1. monoclinic HfO2 (P21/c), S on O's site next to Y on Hf's site, charge +3, on the O site with 3 Hf at 2.04 to 2.14 Å: r²SCAN q_Bader(O) at 3.1 Å from the defect centre (mean of 2 atoms, higher-valued of 2 distinct sets there) -1.23 e, Bader charge of one O atom 3.2 Å from the defect center -1.36 e, avg. Bader charge (2 O sites, 3.3 Å from defect center) -1.32 e, Bader charge of one Hf atom 3.4 Å from the defect center 2.59 e, Bader charge of one O atom 3.4 Å from the defect center -1.31 e, Bader charge of one O atom 3.8 Å from the defect center -1.35 e
2. quartz (SiO₂) (No. 154), Cuᵢ–Al(Si), charge 0: r²SCAN Bader charge of one O atom 1.3 Å from the defect center -1.58 e, Bader charge of one O atom 1.4 Å from the defect center -1.59 e, Bader charge of one O atom 2.5 Å from the defect center -1.63 e, Bader charge of one Si atom 2.7 Å from the defect center 3.25 e, Bader charge of one Si atom 2.8 Å from the defect center 3.25 e, Bader charge of one O atom 2.8 Å from the defect center -1.63 e